Computed values

A neutral Mo-on-Ti antisite in TiMoS4 [P-6m2] (24-atom cell) was studied in GFN1-xTB (tight binding) (remark: doubtful: it relaxed to a cell whose proportions differ from the given one's by over 8%), where its average DOS within approximately ±0.4 eV of the Fermi level equals 0.492 states/eV per atom. Within DFT-PBE, WGeSi [Cmcm] is found to have an average DOS within approximately ±0.4 eV of the Fermi level of 0.201 states/eV per atom. Within optB88-vdW, a V_Se^× center (next to 3 W) in NbWS2Se2 [P3m1, trigonal] (24 atoms per supercell) is found to have an average DOS within approximately ±0.4 eV of the Fermi level of 0.456 states/eV per atom. Within LDA (VWN), a Zn_Al center in B2 CoAl [Pm-3m, cubic] (Zn doping level: 25%) is found to have an average DOS within approximately ±0.4 eV of the Fermi level of 0.511 states/eV per atom. A C_N center in antiperovskite Ca3AuN (C doping level: 25%) was studied in DFT-PBE, where its average DOS within approximately ±0.4 eV of the Fermi level equals 0.555 states/eV per atom. Mg substituting for Ti in HfTiC2 [R-3m] (1 in 7) was studied in DFT-PBE, where its average DOS within approximately ±0.4 eV of the Fermi level equals 0.245 states/eV per atom. Within DFT (LDA), InGaBi2 [R3m, rhombohedral] is found to have an average DOS within approximately ±0.4 eV of the Fermi level of 0.145 states/eV per atom. Within DFT (LDA), a neutral Ti-on-Ir antisite (site 2 of 2) in Ti6Ir7Al16 [Fm-3m] (29-atom cell) is found to have an average DOS within approximately ±0.4 eV of the Fermi level of 0.602 states/eV per atom. A neutral Ir vacancy in TiIrO4 [Cmmm] (24-atom cell) was studied in LAK, where its average DOS within approximately ±0.4 eV of the Fermi level equals 0.503 states/eV per atom. Within DFT (LDA), Zr2Ti2CN3 [R3m, rhombohedral] is found to have an average DOS within approximately ±0.4 eV of the Fermi level of 0.349 states/eV per atom. Within PW91, a Pb_Cu center in CuAl [P-6m2, hexagonal] (1/18 substitution) is found to have an average DOS within approximately ±0.4 eV of the Fermi level of 0.318 states/eV per atom. SiGe5C2 [P-42m, tetragonal] was studied in GFN1-xTB (tight binding), where its average DOS within approximately ±0.4 eV of the Fermi level equals 0.097 states/eV per atom. Within DFT-PBEsol, Pa2SO3 [Pn-3m, cubic] is found to have an average DOS within approximately ±0.4 eV of the Fermi level of 1.236 states/eV per atom and a highest Γ-point phonon frequency of the simulation cell of 429.3 1/cm. A B_C center (next to 3 Si and 1 Ta) in TaWSi2C4 [P3m1, trigonal] (1/16 substitution) was studied in DFT-PBE, where its average DOS within approximately ±0.4 eV of the Fermi level equals 0.360 states/eV per atom. Within DFT-r2SCAN, a Cl_C center (next to 2 Nb and 4 Ta) in TaNbC [P2/m, monoclinic] (doped with 25% Cl, biaxially strained by +1% in the (001) plane ({10-10} in parent hexagonal indices)) is found to have an average DOS within approximately ±0.4 eV of the Fermi level of 0.466 states/eV per atom. Within r2SCAN+D3(BJ), a Br_S center (next to 1 Mo and 2 Ta) in TaMo2ReS8 [Pmm2, orthorhombic] (1/16 substitution) is found to have an average DOS within approximately ±0.4 eV of the Fermi level of 0.272 states/eV per atom.